First-principles data

Compound & Case & Theory & Remark & Isotropic part of the ⁴⁷Ti hyperfine tensor [MHz] & A$_{dip}$(⁴⁷Ti) (A∥ = A$_{iso}$ + 2A_dip) [MHz] \\
\hline
anatase (TiO$_{2}$) & $\mathrm{Co_{Ti}}$, charge -1, spin 2, about Cs symmetry, nucleus: Ti with 6 O at 1.87 to 2.00 Å, 3.78 Å from the atom with the most spin & PBEsol on HSE06 geometries & hardly checked against measurements for such a metal & -0.93 & -0.30 \\